Simulation summary

We ran HSE06 at r2SCAN's lattice on B on Si's site next to interstitial H in 3C-SiC [F-43m] (3C polytype, charge 0, C3v symmetry) and found that its H-C bond distance at the defect site is 1.085 Å and its B-H bond distance at the defect site is 1.571 Å.